Computed values

- amorphous Ga-Zn oxide (Ga:Zn = 1:1), O atom (neighbours Ga at 1.82 Å (which has 4 O), Ga at 1.93 Å (5 O), Zn at 1.97 Å (4 O)), defect-free, quenched sample 6, 1 eV broadening, energy scale calibrated to ZnO's measured peak: r2SCAN with a full core hole (remark: not checked against measurements; a learned potential made the glass) absolute height of the 1st of 4 peaks in the oxygen K-edge absorption spectrum 1.00 Mb, peak absorption cross section at the oxygen K edge (2nd peak out of 4) 0.87 Mb, O K-edge NEXAFS cross section at the 3rd of 4 maxima 0.83 Mb, σ_abs at the 4th of 4 O K-edge maxima 0.52 Mb
- amorphous indium gallium oxide with an atomic In:Ga ratio of 1:1, O atom (of a hydroxyl; neighbours Ga at 1.98 Å (which has 5 O), In at 2.03 Å (4 O); H at 0.990 Å; 0.99 Å from the defect) at interstitial H (charge +1; as a hydroxyl; nearest metals In at 2.4 Å, Ga at 2.4 Å, Ga at 2.5 Å, In at 2.6 Å and In at 3.8 Å), 1 eV broadening, energy scale calibrated to ZnO's measured peak: r2SCAN with a full core hole (remark: not checked against measurements; a learned potential made the glass) absolute height of the 1st of 3 peaks in the oxygen K-edge absorption spectrum 1.12 Mb, peak absorption cross section at the oxygen K edge (2nd peak out of 3) 0.64 Mb, O K-edge NEXAFS cross section at the 3rd of 3 maxima 0.74 Mb
- amorphous indium zinc oxide with an atomic In:Zn ratio of 1:1, O atom (of a hydroxyl; neighbours Zn at 2.06 Å (which has 5 O), Zn at 2.14 Å (6 O), In at 2.18 Å (6 O); H at 0.972 Å; 0.97 Å from the defect) at interstitial H (charge +1; as a hydroxyl; nearest metals Zn at 2.5 Å, Zn at 2.5 Å, Zn at 2.5 Å, In at 2.7 Å and In at 2.8 Å), 1 eV broadening, energy scale calibrated to ZnO's measured peak: LAK with a full core hole on r2SCAN geometries (remark: not checked against measurements; a learned potential made the glass; includes a lasting rearrangement of the glass) σ_abs at the only O K-edge peak 1.32 Mb
- amorphous In-Zn oxide (In:Zn = 5:1), O atom (neighbours In at 2.01 Å (which has 5 O), In at 2.08 Å (5 O), In at 2.09 Å (6 O)), defect-free, quenched sample 1, 1 eV broadening, energy scale calibrated to ZnO's measured peak: LAK with a full core hole on r2SCAN geometries (remark: not checked against measurements; a learned potential made the glass) absolute height of the 1st of 3 peaks in the oxygen K-edge absorption spectrum 1.05 Mb, peak absorption cross section at the oxygen K edge (2nd peak out of 3) 0.84 Mb, O K-edge NEXAFS cross section at the 3rd of 3 maxima 0.46 Mb
- amorphous indium zinc oxide with an atomic In:Zn ratio of 2:1, O atom (neighbours Zn at 2.00 Å (which has 4 O), In at 2.07 Å (6 O), In at 2.15 Å (6 O), Zn at 2.16 Å (5 O)), defect-free, quenched sample 8, 1 eV broadening, energy scale calibrated to ZnO's measured peak: LAK with a full core hole on r2SCAN geometries (remark: not checked against measurements; a learned potential made the glass) absolute height of the 1st of 3 peaks in the oxygen K-edge absorption spectrum 0.74 Mb, peak absorption cross section at the oxygen K edge (2nd peak out of 3) 0.91 Mb, O K-edge NEXAFS cross section at the 3rd of 3 maxima 0.32 Mb
- amorphous indium gallium oxide with an atomic In:Ga ratio of 2:1, O atom (neighbours Ga at 1.97 Å (which has 4 O), Ga at 2.10 Å (5 O), In at 2.12 Å (6 O), In at 2.23 Å (7 O); 1.89 Å from the defect) at an O vacancy (charge +2; the missing O was bonded to 2 In and 1 Ga; nearest metals Ga at 2.0 Å, In at 2.3 Å, In at 2.5 Å, Ga at 2.7 Å and In at 3.0 Å), 1 eV broadening, energy scale calibrated to ZnO's measured peak: r2SCAN with half a core hole (remark: not checked against measurements; a learned potential made the glass) absolute height of the 1st of 2 peaks in the oxygen K-edge absorption spectrum 1.26 Mb, peak absorption cross section at the oxygen K edge (2nd peak out of 2) 0.86 Mb
- amorphous phase of In-Ga-Zn-O with 3:2:1 cation stoichiometry, O atom (neighbours Ga at 1.84 Å (which has 4 O), Zn at 1.89 Å (5 O), In at 2.00 Å (5 O)), defect-free, quenched sample 1, 1 eV broadening, energy scale calibrated to ZnO's measured peak: r2SCAN with a full core hole (remark: not checked against measurements; a learned potential made the glass) absolute height of the 1st of 4 peaks in the oxygen K-edge absorption spectrum 0.96 Mb, peak absorption cross section at the oxygen K edge (2nd peak out of 4) 0.97 Mb, O K-edge NEXAFS cross section at the 3rd of 4 maxima 0.45 Mb, σ_abs at the 4th of 4 O K-edge maxima 0.42 Mb
- amorphous phase of In-Ga-Zn-O with 2:1:3 cation stoichiometry, O atom (neighbours Ga at 1.92 Å (which has 5 O), Zn at 1.94 Å (4 O), In at 2.10 Å (6 O)), defect-free, quenched sample 1, 1 eV broadening, energy scale calibrated to ZnO's measured peak: r2SCAN with half a core hole (remark: not checked against measurements; a learned potential made the glass) absolute height of the 1st of 3 peaks in the oxygen K-edge absorption spectrum 1.18 Mb, peak absorption cross section at the oxygen K edge (2nd peak out of 3) 0.88 Mb, O K-edge NEXAFS cross section at the 3rd of 3 maxima 0.59 Mb
- amorphous phase of In-Ga-Zn-O with 1:1:2 cation stoichiometry, O atom (neighbours Zn at 1.95 Å (which has 4 O), In at 2.12 Å (6 O), In at 2.14 Å (5 O), In at 2.29 Å (6 O)), defect-free, quenched sample 7, 1 eV broadening, energy scale calibrated to ZnO's measured peak: r2SCAN with half a core hole (remark: not checked against measurements; a learned potential made the glass) absolute height of the 1st of 4 peaks in the oxygen K-edge absorption spectrum 0.84 Mb, peak absorption cross section at the oxygen K edge (2nd peak out of 4) 0.91 Mb, O K-edge NEXAFS cross section at the 3rd of 4 maxima 0.78 Mb, σ_abs at the 4th of 4 O K-edge maxima 0.83 Mb
- InGaZnO4 (amorphous, low density, 5.53 g/cm³), O atom (neighbours Ga at 1.81 Å (which has 4 O), Zn at 1.93 Å (4 O), Zn at 1.93 Å (4 O)), defect-free, quenched sample 8, 1 eV broadening, energy scale calibrated to ZnO's measured peak: r2SCAN with half a core hole (remark: not checked against measurements; a learned potential made the glass) σ_abs at the only O K-edge peak 1.52 Mb
- amorphous phase of In-Ga-Zn-O with 3:1:1 cation stoichiometry, O atom (of a hydroxyl; neighbours Ga at 1.88 Å (which has 4 O), Zn at 2.15 Å (5 O), In at 2.32 Å (6 O); H at 1.023 Å; 1.02 Å from the defect) at interstitial H (charge +1; as a hydroxyl; nearest metals In at 2.5 Å, Ga at 2.6 Å, Zn at 2.6 Å, In at 2.6 Å and In at 2.7 Å), 1 eV broadening, energy scale calibrated to ZnO's measured peak: r2SCAN with half a core hole (remark: not checked against measurements; a learned potential made the glass) absolute height of the 1st of 3 peaks in the oxygen K-edge absorption spectrum 0.96 Mb, peak absorption cross section at the oxygen K edge (2nd peak out of 3) 0.93 Mb, O K-edge NEXAFS cross section at the 3rd of 3 maxima 1.12 Mb
- amorphous In-Zn oxide (In:Zn = 1:3), O atom (neighbours Zn at 1.91 Å (which has 4 O), Zn at 1.92 Å (4 O), In at 2.09 Å (6 O)), defect-free, quenched sample 6, 1 eV broadening, energy scale calibrated to ZnO's measured peak: r2SCAN with half a core hole (remark: not checked against measurements; a learned potential made the glass) absolute height of the 1st of 2 peaks in the oxygen K-edge absorption spectrum 1.03 Mb, peak absorption cross section at the oxygen K edge (2nd peak out of 2) 1.10 Mb
- amorphous indium gallium oxide with an atomic In:Ga ratio of 1:2, O atom (neighbours Ga at 1.77 Å (which has 4 O), In at 2.13 Å (4 O), In at 2.14 Å (6 O); 2.95 Å from the defect) at an O vacancy (charge 0; the missing O was bonded to 3 Ga; nearest metals Ga at 1.5 Å, In at 2.2 Å, Ga at 2.8 Å, Ga at 2.9 Å and Ga at 3.4 Å), 1 eV broadening, energy scale calibrated to ZnO's measured peak: LAK with a full core hole on r2SCAN geometries (remark: not checked against measurements; a learned potential made the glass) absolute height of the 1st of 2 peaks in the oxygen K-edge absorption spectrum 0.95 Mb, peak absorption cross section at the oxygen K edge (2nd peak out of 2) 0.84 Mb
- amorphous indium gallium oxide with an atomic In:Ga ratio of 1:5, O atom (neighbours Ga at 1.83 Å (which has 5 O), Ga at 1.89 Å (4 O), Ga at 1.99 Å (6 O)), defect-free, quenched sample 2, 1 eV broadening, energy scale calibrated to ZnO's measured peak: r2SCAN with half a core hole (remark: not checked against measurements; a learned potential made the glass) absolute height of the 1st of 2 peaks in the oxygen K-edge absorption spectrum 1.22 Mb, peak absorption cross section at the oxygen K edge (2nd peak out of 2) 0.90 Mb
- amorphous In-Ga-Zn oxide (In:Ga:Zn = 2:3:1), O atom (neighbours Ga at 1.93 Å (which has 4 O), In at 2.16 Å (6 O), In at 2.18 Å (5 O), In at 2.41 Å (6 O)), defect-free, quenched sample 2, 1 eV broadening, energy scale calibrated to ZnO's measured peak: LAK with a full core hole on r2SCAN geometries (remark: not checked against measurements; a learned potential made the glass) absolute height of the 1st of 2 peaks in the oxygen K-edge absorption spectrum 1.23 Mb, peak absorption cross section at the oxygen K edge (2nd peak out of 2) 0.70 Mb
- amorphous gallium zinc oxide with an atomic Ga:Zn ratio of 2:1, O atom (neighbours Ga at 1.84 Å (which has 4 O), Ga at 1.94 Å (5 O), Zn at 2.03 Å (5 O), Zn at 2.15 Å (5 O)), defect-free, quenched sample 2, 1 eV broadening, energy scale calibrated to ZnO's measured peak: r2SCAN with half a core hole (remark: not checked against measurements; a learned potential made the glass) absolute height of the 1st of 3 peaks in the oxygen K-edge absorption spectrum 1.04 Mb, peak absorption cross section at the oxygen K edge (2nd peak out of 3) 0.98 Mb, O K-edge NEXAFS cross section at the 3rd of 3 maxima 0.97 Mb
- amorphous gallium zinc oxide with an atomic Ga:Zn ratio of 1:2, mean spectrum of 8 random O atoms, defect-free, quenched sample 3, 1 eV broadening, energy scale calibrated to ZnO's measured peak: LAK with a full core hole on r2SCAN geometries (remark: not checked against measurements; a learned potential made the glass) σ_abs at the only O K-edge peak 1.04 Mb
- amorphous In-Ga-Zn oxide (In:Ga:Zn = 4:1:1), O atom (neighbours In at 2.06 Å (which has 5 O), In at 2.10 Å (6 O), In at 2.15 Å (6 O), In at 2.23 Å (5 O)), defect-free, quenched sample 6, 1 eV broadening, energy scale calibrated to ZnO's measured peak: LAK with a full core hole on r2SCAN geometries (remark: not checked against measurements; a learned potential made the glass) absolute height of the 1st of 3 peaks in the oxygen K-edge absorption spectrum 1.03 Mb, peak absorption cross section at the oxygen K edge (2nd peak out of 3) 0.88 Mb, O K-edge NEXAFS cross section at the 3rd of 3 maxima 0.32 Mb
- amorphous phase of In-Ga-Zn-O with 2:1:2 cation stoichiometry, O atom (neighbours Ga at 1.87 Å (which has 4 O), Zn at 2.04 Å (4 O), In at 2.14 Å (5 O), In at 2.38 Å (6 O)), defect-free, quenched sample 5, 1 eV broadening, energy scale calibrated to ZnO's measured peak: LAK with a full core hole on r2SCAN geometries (remark: not checked against measurements; a learned potential made the glass) σ_abs at the only O K-edge peak 1.40 Mb
- amorphous phase of In-Ga-Zn-O with 1:1:4 cation stoichiometry, O atom (of a hydroxyl; neighbours Zn at 1.99 Å (which has 4 O), In at 2.17 Å (6 O), Ga at 2.27 Å (5 O); H at 0.982 Å; 0.98 Å from the defect) at interstitial H (charge +1; as a hydroxyl; nearest metals Zn at 2.3 Å, Ga at 2.6 Å, Ga at 2.7 Å, In at 2.9 Å and Zn at 2.9 Å), 1 eV broadening, energy scale calibrated to ZnO's measured peak: r2SCAN with a full core hole (remark: not checked against measurements; a learned potential made the glass) absolute height of the 1st of 3 peaks in the oxygen K-edge absorption spectrum 1.11 Mb, peak absorption cross section at the oxygen K edge (2nd peak out of 3) 1.39 Mb, O K-edge NEXAFS cross section at the 3rd of 3 maxima 0.50 Mb
- amorphous indium zinc oxide with an atomic In:Zn ratio of 1:2, O atom (neighbours Zn at 1.92 Å (which has 4 O), In at 2.03 Å (5 O), In at 2.08 Å (6 O)), defect-free, quenched sample 2, 1 eV broadening, energy scale calibrated to ZnO's measured peak: r2SCAN with a full core hole (remark: not checked against measurements; a learned potential made the glass) absolute height of the 1st of 2 peaks in the oxygen K-edge absorption spectrum 0.82 Mb, peak absorption cross section at the oxygen K edge (2nd peak out of 2) 0.77 Mb
- amorphous indium gallium oxide with an atomic In:Ga ratio of 3:1, O atom (neighbours Ga at 1.97 Å (which has 5 O), Ga at 2.05 Å (6 O), In at 2.33 Å (6 O), In at 2.33 Å (6 O)), defect-free, quenched sample 6, 1 eV broadening, energy scale calibrated to ZnO's measured peak: r2SCAN with a full core hole (remark: not checked against measurements; a learned potential made the glass) absolute height of the 1st of 3 peaks in the oxygen K-edge absorption spectrum 0.94 Mb, peak absorption cross section at the oxygen K edge (2nd peak out of 3) 0.60 Mb, O K-edge NEXAFS cross section at the 3rd of 3 maxima 0.92 Mb
- amorphous phase of In-Ga-Zn-O with 5:1:6 cation stoichiometry, O atom (neighbours Ga at 2.07 Å (which has 4 O), In at 2.16 Å (4 O), In at 2.18 Å (5 O), Zn at 2.18 Å (5 O); 2.15 Å from the defect) at an O vacancy (charge 0; the missing O was bonded to 2 In and 1 Ga; nearest metals In at 1.6 Å, Ga at 1.7 Å, In at 2.4 Å, Zn at 3.3 Å and In at 3.6 Å), 1 eV broadening, energy scale calibrated to ZnO's measured peak: r2SCAN with a full core hole (remark: not checked against measurements; a learned potential made the glass; it may ionize in a larger cell) absolute height of the 1st of 3 peaks in the oxygen K-edge absorption spectrum 1.03 Mb, peak absorption cross section at the oxygen K edge (2nd peak out of 3) 0.52 Mb, O K-edge NEXAFS cross section at the 3rd of 3 maxima 0.40 Mb
- amorphous phase of In-Ga-Zn-O with 1:3:2 cation stoichiometry, O atom (of a hydroxyl; neighbours Ga at 1.91 Å (which has 4 O), Zn at 2.02 Å (4 O), In at 2.53 Å (5 O); H at 0.975 Å; 0.98 Å from the defect) at interstitial H (charge +1; as a hydroxyl; nearest metals Ga at 2.4 Å, Zn at 2.5 Å, Ga at 2.9 Å, In at 3.0 Å and In at 3.0 Å), 1 eV broadening, energy scale calibrated to ZnO's measured peak: r2SCAN with half a core hole (remark: not checked against measurements; a learned potential made the glass) σ_abs at the only O K-edge peak 1.84 Mb
- amorphous In-Ga-Zn oxide (In:Ga:Zn = 2:1:1), O atom (of a hydroxyl; neighbours In at 2.10 Å (which has 5 O), In at 2.17 Å (5 O), In at 2.27 Å (6 O); H at 0.997 Å; 1.0 Å from the defect) at interstitial H (charge +1; as a hydroxyl; nearest metals In at 2.4 Å, In at 2.5 Å, Ga at 2.6 Å, In at 2.8 Å and In at 3.0 Å), 1 eV broadening, energy scale calibrated to ZnO's measured peak: r2SCAN with half a core hole (remark: not checked against measurements; a learned potential made the glass) absolute height of the 1st of 2 peaks in the oxygen K-edge absorption spectrum 0.76 Mb, peak absorption cross section at the oxygen K edge (2nd peak out of 2) 1.67 Mb
- amorphous gallium zinc oxide with an atomic Ga:Zn ratio of 5:1, O atom (neighbours Ga at 1.87 Å (which has 4 O), Ga at 1.89 Å (4 O), Ga at 1.91 Å (4 O)), defect-free, quenched sample 6, 1 eV broadening, energy scale calibrated to ZnO's measured peak: r2SCAN with a full core hole (remark: not checked against measurements; a learned potential made the glass) absolute height of the 1st of 2 peaks in the oxygen K-edge absorption spectrum 1.42 Mb, peak absorption cross section at the oxygen K edge (2nd peak out of 2) 0.49 Mb
- amorphous In-Ga-Zn oxide (In:Ga:Zn = 4:2:3), O atom (neighbours In at 2.06 Å (which has 5 O), In at 2.15 Å (6 O), In at 2.25 Å (5 O)), defect-free, quenched sample 6, 1 eV broadening, energy scale calibrated to ZnO's measured peak: r2SCAN with a full core hole (remark: not checked against measurements; a learned potential made the glass) absolute height of the 1st of 5 peaks in the oxygen K-edge absorption spectrum 1.04 Mb, peak absorption cross section at the oxygen K edge (2nd peak out of 5) 0.68 Mb, O K-edge NEXAFS cross section at the 3rd of 5 maxima 0.42 Mb, σ_abs at the 4th of 5 O K-edge maxima 0.41 Mb, σ_abs at the 5th of 5 O K-edge maxima 0.43 Mb
- amorphous phase of In-Ga-Zn-O with 1:4:1 cation stoichiometry, O atom (neighbours Ga at 1.86 Å (which has 4 O), In at 2.06 Å (5 O), In at 2.15 Å (5 O)), defect-free, quenched sample 1, 1 eV broadening, energy scale calibrated to ZnO's measured peak: r2SCAN with half a core hole (remark: not checked against measurements; a learned potential made the glass) absolute height of the 1st of 3 peaks in the oxygen K-edge absorption spectrum 1.05 Mb, peak absorption cross section at the oxygen K edge (2nd peak out of 3) 1.03 Mb, O K-edge NEXAFS cross section at the 3rd of 3 maxima 0.54 Mb
- amorphous phase of In-Ga-Zn-O with 1:2:1 cation stoichiometry, O atom (neighbours Ga at 1.81 Å (which has 4 O), Zn at 1.83 Å (3 O), Zn at 1.96 Å (4 O); 2.87 Å from the defect) at an O vacancy (charge +2; the missing O was bonded to 1 In, 1 Ga and 1 Zn; nearest metals Zn at 2.4 Å, Ga at 2.8 Å, In at 2.9 Å, Ga at 3.1 Å and Ga at 3.2 Å), 1 eV broadening, energy scale calibrated to ZnO's measured peak: LAK with a full core hole on r2SCAN geometries (remark: not checked against measurements; a learned potential made the glass) absolute height of the 1st of 3 peaks in the oxygen K-edge absorption spectrum 1.24 Mb, peak absorption cross section at the oxygen K edge (2nd peak out of 3) 0.79 Mb, O K-edge NEXAFS cross section at the 3rd of 3 maxima 0.36 Mb
- amorphous phase of In-Ga-Zn-O with 10:1:1 cation stoichiometry, O atom (neighbours In at 2.12 Å (which has 6 O), In at 2.18 Å (6 O), In at 2.20 Å (6 O), In at 2.30 Å (6 O)), defect-free, quenched sample 7, 1 eV broadening, energy scale calibrated to ZnO's measured peak: r2SCAN with a full core hole (remark: not checked against measurements; a learned potential made the glass) absolute height of the 1st of 3 peaks in the oxygen K-edge absorption spectrum 1.21 Mb, peak absorption cross section at the oxygen K edge (2nd peak out of 3) 0.89 Mb, O K-edge NEXAFS cross section at the 3rd of 3 maxima 0.32 Mb
- amorphous Ga2O3, O atom (of a hydroxyl; neighbours Ga at 1.86 Å (which has 4 O), Ga at 1.95 Å (5 O); H at 1.009 Å; 1.01 Å from the defect) at interstitial H (charge +1; as a hydroxyl; nearest metals Ga at 2.4 Å, Ga at 2.4 Å, Ga at 2.6 Å, Ga at 2.7 Å and Ga at 3.4 Å), 1 eV broadening, energy scale calibrated to ZnO's measured peak: r2SCAN with half a core hole (remark: not checked against measurements; a learned potential made the glass) absolute height of the 1st of 3 peaks in the oxygen K-edge absorption spectrum 1.08 Mb, peak absorption cross section at the oxygen K edge (2nd peak out of 3) 1.40 Mb, O K-edge NEXAFS cross section at the 3rd of 3 maxima 1.26 Mb